KCuZrTeS$_2$ (space group Cmcm) was studied in r2SCAN+rVV10, where its mean Bader charge (K) equals 0.82 e, its mean Bader charge (Cu) equals 0.28 e, its mean Bader charge (Zr) equals 2.05 e, its mean Bader charge (Te) equals -0.83 e and its mean Bader charge (S) equals -1.16 e. Hf$_3$Zn$_7$Al$_2$ (space group R-3m) was studied in DFT-r2SCAN, where its mean Bader charge (Hf) equals 1.16 e, its mean Bader charge (Zn) equals -0.65 e and its mean Bader charge (Al) equals 0.52 e. Within r2SCAN+U, CoP$_4$O$_{11}$ (cobalt ultraphosphate) (space group P2$_1$/c) is found to have a mean Bader charge (Co) of 1.57 e, a mean Bader charge (P) of 3.88 e and a mean Bader charge (O) of -1.55 e. Y$_2$Rh$_2$Ge (space group C2/c) was studied in DFT-r2SCAN, where its mean Bader charge (Y) equals 1.64 e, its mean Bader charge (Rh) equals -1.37 e and its mean Bader charge (Ge) equals -0.54 e. Cs$_5$OCl$_2$F (space group Cmc2$_1$) was studied in r2SCAN+rVV10, where its mean Bader charge (Cs) equals 0.81 e, its mean Bader charge (O) equals -1.46 e, its mean Bader charge (Cl) equals -0.86 e and its mean Bader charge (F) equals -0.88 e. Within DFT-r2SCAN, Sr2Pt2Zn15 (space group R-3m) is found to have a mean Bader charge (Sr) of 1.33 e, a mean Bader charge (Pt) of -0.98 e and a mean Bader charge (Zn) of -0.05 e. Cs3LaSb2Te6 (space group C2/m) was studied in r2SCAN+rVV10, where its mean Bader charge (Cs) equals 0.75 e, its mean Bader charge (La) equals 1.74 e, its mean Bader charge (Sb) equals 0.75 e and its mean Bader charge (Te) equals -0.91 e. Within r2SCAN+rVV10, ScBr3 (space group R-3) is found to have a mean Bader charge (Sc) of 1.92 e and a mean Bader charge (Br) of -0.64 e.